First-principles data

Compound	Space group	Theory	Bulk modulus B [GPa]
Li₂K₂SeS	Imma	PBEsol	28
Bi₄AuIn₃	I4̄2m	HSE06	39
CdZn3SeTe2S	Pm	Stillinger-Weber (force field)	72
V₂CdCaO₇	C2	PBEsol	84
PtLiCsF₆	P312	SevenNet-0 (machine-learned potential)	25
PtMoVTi	F4̄3m	MACE-MPA-0 (machine-learned potential)	228
HgNaCsS₂	I4̄m2	PBEsol	24
BiIrTi	F4̄3m	PBEsol	152